orthorhombic Sn2CuTe3 in Immm, #71; PBEsol; average DOS within approximately ±0.2 eV of the Fermi level: 0.377 states/eV per atom
ZnIn8 in I4/mmm, at 2 GPa; r2SCAN; average DOS within approximately ±0.2 eV of the Fermi level: 0.397 states/eV per atom
tetragonal Ru2LaGeSi in I4mm, #107, (001) plane strained biaxially by +2.25%; HSE06; average DOS within approximately ±0.2 eV of the Fermi level: 0.323 states/eV per atom
rhombohedral Ti2WSi2C5 in R3m, #160, pressure: 10 GPa; HSE06; average DOS within approximately ±0.2 eV of the Fermi level: 0.188 states/eV per atom
orthorhombic CuAuPtSc in Pmmm, #47, (001)-plane biaxial strain: +2.25%, cell clamped out of plane; r2SCAN; average DOS within approximately ±0.2 eV of the Fermi level: 0.647 states/eV per atom; avg. Fermi velocity vF: 4.170 10⁵ m/s; energy relative to the unstrained structure: 15.48 meV/atom; mean in-plane stress σ∥ (positive = tensile): 6.834 GPa
SbNiF6 in R-3, at 4.5 GPa; LDA (VWN); average DOS within approximately ±0.2 eV of the Fermi level: 0.329 states/eV per atom; DOS spin polarization near EF: -67.81 %; maximum spin magnetic moment on a single atom: 1.427 Bohr magnetons
rhombohedral Zr2WTaC4 in R-3m, #166; N12; average DOS within approximately ±0.2 eV of the Fermi level: 0.294 states/eV per atom
tetragonal MgCaSb in I4/mmm, #139; optB88-vdW; average DOS within approximately ±0.2 eV of the Fermi level: 0.226 states/eV per atom